Calculated properties

## Ta2VPd9 in P4/mmm
r2SCAN meta-GGA results
density: 12.48 g/cm³
mean distance to the nearest neighbour: 2.728 Å
lattice constant a: 3.936 Å
lattice constant c: 11.77 Å
mean distance from the V site to its 12 nearest neighbours: 2.802 Å